DFT results

ScZrSi₂Sb₂ in P4mm; optB86b-vdW; density of electronic states g(E) within roughly 0.2 eV on either side of the Fermi level 0.463 states/eV per atom
K₂SrCdBiSb in I2₁2₁2₁; r²SCAN; heat of formation -0.7 eV atom⁻¹